Computed values

Crystal, Symmetry, System, Theory, Remark, Result, expt.
Sc2Al, P63/mmc, -, r²SCAN, -, atomic volume 21.3 Å³/atom, -
CdHgSn2Se2, Pccm, "SL with (m, n) = (1, 1)", SCAN, doubtful: it includes the strain energy of another functional's geometry, formation energy from the elements -0.21 eV/atom, -
Ti2Pt2CuPdAu2, P-4m2, "SL with (m, n) = (2, 2)", LDA, doubtful: it includes the strain energy of another functional's geometry, formation energy from the elements -0.56 eV/atom, -
YCu2Ni2In, P-4m2, 2 + 2 superlattice, r²SCAN, -, formation energy from the elements -0.32 eV/atom, -
Ac2H2ClFI2, R3m, "SL with (m, n) = (1, 1)", PET-MAD-S 1.6+D3(BJ) (machine-learned potential), -, formation energy from the elements -2.12 eV/atom, -
VIr2, C2/m, -, r²SCAN+D3(BJ), -, formation energy from the elements -0.45 eV/atom, -
Ni2BC, Amm2, "SL with (m, n) = (3, 3)", PET-OMat-S (machine-learned potential), doubtful: the cell is unstable against strain in DFT, shear modulus (VRH average) 63.14 GPa; VRH-averaged elastic modulus E 172.6 GPa; Poisson's ratio (Voigt–Reuss–Hill average) 0.367; polycrystalline longitudinal sound velocity 6.516 km/s; vt (polycrystal) 2.989 km/s; Debye characteristic temperature from elastic data 496.6 K, -
Sc4Au2ZnAl, R-3m, -, r²SCAN, -, atomic volume 19.2 Å³/atom, -
CdTiGa2, P4/mmm, -, mBEEF, -, atomic volume 16.5 Å³/atom, -
Ti6MoFe, Pm-3, -, r²SCAN, -, atomic volume 15.5 Å³/atom, -
BaSrCu6Si2, P21/m, "SL with (m, n) = (2, 2)", HSE06, -, calculated energy gap 0.00 eV, -
BeHgSiGeAs4, P2, "SL with (m, n) = (2, 2)", MACE-MPA-0 (machine-learned potential), -, incompressibility 66 GPa, -
Ru3AsP, P3m1, 1 + 1 superlattice, MS-PBEl, doubtful: it includes the strain energy of another functional's geometry, formation energy from the elements -0.26 eV/atom, -
CdHgAs2P2, C222, "SL with (m, n) = (2, 2)", r²SCAN, -, formation energy from the elements -0.05 eV/atom, -
TiPdAu, Cmme, "SL with (m, n) = (2, 2)", optPBE-vdW, -, formation energy from the elements -0.57 eV/atom, -
Co2ZrSiGe, Cmmm, "SL with (m, n) = (1, 1)", PBEsol+DMFT, -, highest long-lived on-site d-electron moment in the paramagnetic (PM) phase 0.163 Bohr magnetons; maximum short-time (τ = 0) d-shell moment 1.373 Bohr magnetons; m*/m_band 1.270, -
CuInBr4, I-4, -, r²SCAN, -, me* 0.42 m0, -
chalcopyrite MgSiAs2, I-42d, -, PET-OMat-S (machine-learned potential), -, atomic volume 24.1 Å³/atom, -
NaYbSe2, P63/mmc, -, revTPSS, -, me* 0.50 m0, -
SnS, P21/m, -, rev-vdW-DF2, -, hole eff. mass (directional harmonic avg.) 0.130 m0, "SnS (orthorhombic, Pnma): hole mass = 0.95 m_e (density-of-states)"
VWB4, Pmmm, "SL with (m, n) = (1, 1)", PBEsol, -, atomic volume 8.2 Å³/atom, -
KAuCl4, C2/c, -, HSE06, -, a 12.49 angstrom; b-axis lattice constant 5.821 angstrom; lattice constant c 10.12 angstrom; theoretical density 3.501 g/cm3; average nearest-neighbour interatomic distance 2.472 angstrom; angle between the a and c axes of the conventional cell 103.1 deg, "KAuCl4 (monoclinic, P21/c): density = 3.75 g/cm³"
NaTbSe2, R-3m, -, PET-OMat-S (machine-learned potential), -, atomic volume 26.3 Å³/atom, -
CaRhGeN, P4/nmm, -, HLE17, -, calculated energy gap 0.00 eV, -